gaseous Re(O)H⁺, doublet, cation of: hydridooxorhenium | B2GP-PLYP-D3(BJ)//ωB97X-D3(BJ) (remark: a ground state's spin is unsure) | ΔE_elec (quartet − doublet): 0.42 eV
gaseous Mo(CO)2⁻, doublet, anion of: dicarbonylmolybdenum | r²SCAN-D4//ωB97X-D3(BJ) | ΔE_elec (quartet − doublet): 0.27 eV
gaseous MoCp(allyl)⁻, doublet, anion of: (allyl)(cyclopentadienyl)molybdenum | PBE0-D3(BJ)//ωB97X-D3(BJ) (remark: a ground state's spin is unsure) | ΔE_elec (quartet − doublet): 0.14 eV
gaseous Mo(NtBu)Cl2⁻, doublet, anion of: (tert-butylimido)dichloromolybdenum | ωB97M-V//ωB97X-D3(BJ) (remark: a ground state's spin is unsure) | ΔE_elec (quartet − doublet): 0.07 eV